Computed values

Ba3P2O8 (R-3m, rhombohedral) ([1-100], [11-20] shear strain component = +4.5%) was studied in HISS, where its computed energy band gap equals 7.88 eV.
Zn4SSeTe2 (Cm) (+3% uniaxial strain along [010]) was studied in Stillinger-Weber (force field) (remark: without LO-TO splitting), where its highest Γ-point phonon frequency equals 403 cm⁻¹.
BaZnGa (C2/m) was studied in PET-OMat-S (machine-learned potential), where its polycrystalline shear modulus in the Voigt-Reuss-Hill approximation equals 12.00 GPa, its polycrystalline Young's modulus (Hill) equals 31.45 GPa, its isotropic Poisson ratio (VRH) equals 0.310, its vL (polycrystal) equals 2.788 km s⁻¹, its transverse wave speed cT in a polycrystalline solid equals 1.463 km s⁻¹ and its ΘD (elastic) equals 162.6 K.
CaHe2SnF6 (Fm-3m) was studied in PET-MAD-S 1.6 (machine-learned potential) (remark: without LO-TO splitting), where its highest Γ-point phonon frequency equals 603 cm⁻¹.
Within PET-MAD-S 1.6 (machine-learned potential), CaPbF6 (R-3) is found to have an elastic tensor component C44 of 19.78 GPa, an isotropic Poisson ratio (VRH) of 0.018, a vL (polycrystal) of 2.166 km s⁻¹, a transverse wave speed cT in a polycrystalline solid of 1.517 km s⁻¹ and a ΘD (elastic) of 189.8 K.
MnOsAl (P4/nmm, tetragonal) (ε_[100] = -2%, uniaxial) was studied in DFT (PBEsol), where its minimum optical phonon frequency ω_min at the Γ point (imaginary modes negative) equals 65.99 cm⁻¹.
LaYRu2Ge2Si4 (Amm2, orthorhombic) was studied in r2SCAN+SOC, where its computed energy band gap equals 0.00 eV.
Within GAM, Ga2SnTe (I-42d, tetragonal) is found to have an elastic tensor component C44 of 23.23 GPa, an isotropic Poisson ratio (VRH) of 0.227, a vL (polycrystal) of 3.367 km s⁻¹, a transverse wave speed cT in a polycrystalline solid of 2.002 km s⁻¹ and a ΘD (elastic) of 204.2 K.
Within r2SCANh, AuBiOSe (P4/nmm) (on the lattice of AgBiOSe) is found to have a computed energy band gap of 0.66 eV.
Within BEEF-vdW, GdPdZn2Al (Imm2) is found to have an average volume per atom of 19.3 Å3/atom.
MgInCu3Ag (R3m, rhombohedral) was studied in HSE12s, where its computed energy band gap equals 0.00 eV.
Within DFT (PBEsol), LaAgF4 (P4/mmm, tetragonal) is found to have a polycrystalline shear modulus in the Voigt-Reuss-Hill approximation of 21.71 GPa, a polycrystalline Young's modulus (Hill) of 59.42 GPa, an elastic tensor component C11 of 140.9 GPa, an elastic tensor component C12 of 65.09 GPa and an elastic tensor component C13 of 47.65 GPa.
trirutile nickel tantalate was studied in HSE12, where its computed energy band gap equals 4.88 eV.
HfTiZnGa (I-4m2, tetragonal) was studied in PET-OMAD-S (machine-learned potential), where its average volume per atom equals 16.3 Å3/atom.
Within bond-order (force field), CdZn4Te5 (P3m1, trigonal) ((0001) plane strained biaxially by -2%) is found to have an E_strain of 6.462 meV per atom and a mean in-plane stress σ∥ (positive = tensile) of -1.891 GPa.
Within SevenNet-0 (machine-learned potential), Ga4NAs3 (Amm2, orthorhombic) (remark: without LO-TO splitting) is found to have a highest Γ-point phonon frequency of 369 cm⁻¹.